At the WC level, Ga3Li in Pm-3m (on the lattice of Ga3Ge) (remark: doubtful) shows a density of states within about 0.2 eV of the Fermi energy of 0.453 states/eV per atom and a mean magnitude of the group velocity on the Fermi surface of 10.18 10⁵ m/s.